DFT results

Cd3ZnSe4 (Cm), (010) surface, 6.3 Å film / HSE06@PBE / computed energy gap: 2.69 eV
Cd₂Ni₃Co₃N₂ (#47), O replacing N (next to 4 Co and 2 Ni), O doping level: 25% / revPBE / average DOS within approximately ±0.4 eV of the Fermi level: 0.823 states/eV per atom / spin polarization near the Fermi level: -52.85 % / total spin magnetic moment of the cell: 7.506 μ_B / largest single-site spin moment (m_max): 1.146 μ_B
Ge₃C (#187), (112̄0) face, film 7.2 angstroms in thickness / GGA-PBEsol / surface energy γ: 0.10 J m-2
Mo₆C₅ (#12), (110) face, film 8.8 angstroms in thickness / GGA-PBEsol / surface energy γ: 2.13 J m-2
Si₂CGe (#160), neutral Ge-on-C antisite (site 1 of 2), 32-atom cell, chemical potentials of the pure elements / LDA / formation enthalpy: 0.63 eV
Sc₂S₂Se (#119) / LDA (remark: doubtful: the gap is so narrow that the bands may be inverted) / effective mass of electrons: 0.21 m0
SrSn4 (Cmcm) / GGA-PBE / average DOS within approximately ±0.4 eV of the Fermi level: 0.479 states/eV per atom
SnSi₅Ge₆ (#25), neutral Si-site vacancy (site 1 of 3), 24-atom cell, chemical potentials of the pure elements / PET-OMAD-S (machine-learned potential) / formation enthalpy: 2.14 eV
BiSb3S3Te3 (Cm), sheet, 2 layers / r²SCAN+D3(BJ) / cleavage energy: 0.31 J m-2
LiAg (I41/amd), (001) surface, 7.5 Å film / PBEsol+D3 (remark: doubtful) / average DOS within approximately ±0.2 eV of the Fermi level: 0.269 states/eV per atom
Zn₂CdO₃ (#156), Al replacing Cd, 1 out of 4 / MACE-MPA-0 (machine-learned potential) / ΔE_sub: -4.60 eV
AgAu (#166), neutral Au-on-Ag antisite, in the gold-rich limit, using a cell of 32 atoms / GGA-PBE / formation enthalpy: -0.09 eV
Mg2HgZnSe4 (Cm), (010) surface, 8.4 Å film / GGA-PBEsol / surface energy γ: 0.33 J m-2
B20 MnSi (P213), (001) surface, 6.7 Å film / LDA / net magnetization: 0.83 Bohr magnetons per atom
wurtzite AlN (P63mc), (11-20) surface, 7.8 Å film / HSE06@PBE / computed energy gap: 3.95 eV [observed: bulk AlN (2H, P63mc): band gap = 6.2 eV (direct)]
HfAgRbTe₃ (#11), (010) face, film 6.2 angstroms in thickness / GGA-PBEsol / average nearest-neighbor distance: 2.871 Å / film thickness (nucleus to nucleus): 5.657 Å / shortest interatomic distance: 2.670 Å
Mo₂Hf₂CN (#65), (100) face, film 7.0 angstroms in thickness / GGA-PBEsol / surface energy γ: 2.37 J m-2
Zn₃SSe₂ (#36), (100) face, film 5.9 angstroms in thickness / GGA-PBEsol / surface energy γ: 0.42 J m-2
ZnCdO₂ (#123) / GGA-PBEsol / atomic volume: 11.6 Å^3/atom
AlGaO₃ (#160), 2D sheet, 3-layer / PET-OMAD-S+D3(BJ) (machine-learned potential) (remark: doubtful: the reference from which the result counts may be unsound) / cleavage energy: 1.36 J m-2
ZnMgO₂ (#24), Ga replacing Zn, doped at 1 in 8, biaxially strained by -1% in the (100) plane / SevenNet-l3i5 (machine-learned potential) / ΔE_sub: -0.30 eV
CuRb₃O₂ (#14), neutral interstitial H atom, 24 atoms/cell / LDA (remark: doubtful) / total spin magnetic moment of the cell: 0.166 μ_B / largest single-site spin moment (m_max): 0.007 μ_B
Zn₃Au₂Cu₇ (#150) / LDA / atomic volume: 12.4 Å^3/atom
CrTiC₂ (#166), (112̄0) face, film 8.8 angstroms in thickness / GGA-PBEsol (remark: doubtful) / average nearest-neighbor distance: 1.983 Å / film thickness (nucleus to nucleus): 7.486 Å / shortest interatomic distance: 1.858 Å